Calculated properties

dehydrated a-SiO2 (1.4 free OH nm⁻², strained and exposed Si), reaction O-H* + AsH3 → O-AsH2* + H2, 1.45 nm² periodic slab, gas held at 10 Pa by transition-state theory on optB88-vdW//r2SCAN+rVV10 (remark: r2SCAN+rVV10 missed its lab check on sticking probabilities; one patch of a glass that a learned potential made; the slab has a lower form; with estimated vibrations) -> lg(r_net / s⁻¹) per site, competing pathways excluded, T = 150 °C -21.2, lg(r_net / s⁻¹) per site, competing pathways excluded, T = 250 °C -16.9, lg(r_net / s⁻¹) per site, competing pathways excluded, T = 350 °C -14.0, lg(r_net / s⁻¹) per site, competing pathways excluded, T = 450 °C -11.8
Li-Sn compound Li5Sn2 [R-3m, rhombohedral], r2SCAN-relaxed structure by r2SCAN -> product of bulk resistivity and electron mean free path for current along a, with constant mean free path 23.6 ×10⁻¹⁶ Ω m², resistivity–mean free path product for transport along c, constant-λ approximation 27.8 ×10⁻¹⁶ Ω m², resistivity-mean free path product ρλ in the constant-λ approximation (from the orientationally averaged conductivity) 24.9 ×10⁻¹⁶ Ω m²
the reaction CH3C* → CH2C* + H* on Mo(110) by optB88-vdW//rev-vdW-DF2 (remark: the same calculation in rev-vdW-DF2 missed its lab check) -> intrinsic activation energy of the surface step, from the adsorbed reactant 0.60 eV
Si2ON2 [Cmc21], H on O's site, in the growth that favours it most, with chemical potentials relative to the elements of -0.71 eV for H and -4.66 eV for O by r2SCAN with HSE06 band edges (remark: not checked against measurements) -> E_form at the VBM (q = +1) -0.85 eV, E_form at the VBM (q = 0) 3.08 eV, E_form at the VBM (q = -1) 6.70 eV, formation energy for E_F in the middle of the band gap 2.46 eV
clean (0001) surface of ruthenium, reaction [C5H5N]* + Ru(tmm)(CO)3 → [C5H5N]Ru(tmm)(CO)2* + CO (Ru(tmm)(CO)3 = tricarbonyl(trimethylenemethane)ruthenium) at a full inhibitor layer of pyridine (bound by pyridine → pyridine*; 2.5 per nm²), in-plane cell area 1.57 nm² by optB88-vdW//r2SCAN+rVV10 (remark: not checked against measurements) -> ΔE_rxn (separated reactants → adsorbed products) 0.35 eV, energy of the separated products relative to the separated reactants 0.54 eV
SiH3SiH on Co/Si-terminated CoSi2(110) by RPBE//rev-vdW-DF2 (remark: the same calculation in rev-vdW-DF2 missed its lab check; some starts fell apart, so it may be short-lived) -> formation energy with SiH4(g) and H2(g) as reference states -0.92 eV
a-InGaZnO (In:Ga:Zn = 1:1:2), Zn atom (bonded to 4 O at 1.91 to 2.04 Å), defect-free, melt-quenched sample 6 by LAK on r2SCAN geometries (remark: such values missed their lab check; a learned potential made the glass) -> C_Q (e²qQ/h) of ⁶⁷Zn -18.8 MHz
In-site-doped InGaZnO4 (R3m, Zr/(Zr + In) = 6.25 at.%, N_Zr = 7.7×10²⁰ cm⁻³), non-SOC calculation, crystal with distinct Ga and Zn layers, ordered array of charge-neutral dopants, undoped lattice constants from r2SCAN by TASK on r2SCAN geometries (remark: not checked against measurements) -> M_rms·V_cell for dopant scattering of electrons (q = 0.60 Å⁻¹, states 1.09 eV from E_c) 42 eV Å³
amorphous In-Ga-Zn oxide (In:Ga:Zn = 1:4:1), O atom (bonded to 2 In and 1 Ga; 3.24 Å from the defect) at an O vacancy holding one H (charge -1; as H on metal; the missing O was bonded to 1 In and 2 Ga; nearest metals Ga at 1.5 Å, In at 1.6 Å, Ga at 2.3 Å, Ga at 3.3 Å and Zn at 3.6 Å) by r2SCAN (remark: not checked against measurements; a learned potential made the glass; metals trap two of the electrons, and in HSE06 such forms are almost never as stable as charge +1; without the cell's charged background, about 0.2 eV higher per unit of positive charge; with the core hole its sign may differ) -> O 1s BE shift (initial state only) vs. mean O BE of the defect-free film -0.04 eV, O 1s binding energy shift in the initial-state approximation, relative to the same atom without the defect -0.16 eV
adlayer of atomic N on N-terminated ε-TaN(10-11), slab cell with a surface area of 1.12 nm² by RPBE//rev-vdW-DF2 (remark: not checked against measurements; the surface itself rearranges) -> adsorbate formation energy averaged over the layer, 7.1 nm⁻², with the chemical potential set by N2(g) -0.10 eV, adsorbate formation energy averaged over the layer, 10.7 nm⁻², with the chemical potential set by N2(g) 0.58 eV
Nb-Rh compound NbRh [Pmma, orthorhombic] by PBEsol (remark: not checked against measurements; the lattice has imaginary phonons at 295 K in one or more functionals) -> product of bulk resistivity and electron mean free path for current along a, with constant mean free path 11.1 ×10⁻¹⁶ Ω m², product of bulk resistivity and electron mean free path for current along b, with constant mean free path 6.43 ×10⁻¹⁶ Ω m², resistivity–mean free path product for transport along c, constant-λ approximation 7.27 ×10⁻¹⁶ Ω m², directionally averaged resistivity–mean free path product, constant-λ approximation 7.83 ×10⁻¹⁶ Ω m²
the gas-phase dissociative ionization e⁻ + ReO2Cl → ReO2⁺ + Cl + 2 e⁻ by ωB97M-V//ωB97X-D3(BJ) (remark: not checked against measurements; a ground state's spin is unsure) -> thermodynamic energy threshold E_thr at 0 K 14.12 eV
(O_Te–V_Te) pair, both in one Te plane, in free-standing trigonal-prismatic (2H) monolayer MoTe2 by HSE06 (remark: a lower bound, as the guest's own compounds aren't counted; not checked against measurements) -> ΔE_f, neutral charge state, Mo-rich, O supplied by O2 gas 0.18 eV, ΔE_f, neutral charge state, Te-rich, O supplied by O2 gas 1.18 eV
amorphous InGaZnO4 of low density (4.75 g/cm³), O atom (bonded to 3 Ga and 1 Zn; 2.71 Å from the defect) at an O vacancy (charge +2; the missing O was bonded to 1 In, 1 Ga and 1 Zn; nearest metals Zn at 2.0 Å, In at 2.3 Å, Ga at 2.9 Å, Zn at 3.2 Å and Ga at 3.3 Å) by r2SCAN (remark: not checked against measurements; a learned potential made the glass; without the cell's charged background, about 0.2 eV higher per unit of positive charge; with the core hole its sign may differ) -> O 1s BE shift (initial state only) vs. mean O BE of the defect-free film 0.73 eV, O 1s binding energy shift in the initial-state approximation, relative to the same atom without the defect -0.53 eV
amorphous MoO3 with 4.1 OH/nm² (model of the native oxide on Mo), reaction O-[C6H11]* + MoO2Cl2 → O-MoO2Cl* + [C6H11]Cl at a full inhibitor layer of 3-hexyne (bound by hexyne + H* → C6H11*; 2.7 per nm²), less one molecule per cell,, in-plane cell area 1.46 nm² by optB88-vdW//r2SCAN+rVV10 (remark: not checked against measurements; an unconfirmed saddle; one patch of a glass that a learned potential made) -> E_TS relative to the separated reactants 1.29 eV, energy barrier with respect to the adsorbed state 2.06 eV
Ir2Si-terminated MnP-type IrSi(101) / 7.3 F atoms per nm² / Ir2Si-terminated MnP-type IrSi(101) junction, layers listed bottom-up, with close-packed rows aligned and the two leads in twin orientation by PBEsol (remark: the same calculation in r2SCAN missed its lab check; an idealized interface; the parted faces rebuild; a lower structure may exist) -> separation energy per unit area at the weakest plane 2.18 J/m2